Formula, Space group, Functional, E_f [eV per atom]
SrNiInF7, C2/c, PBE+U, -3.06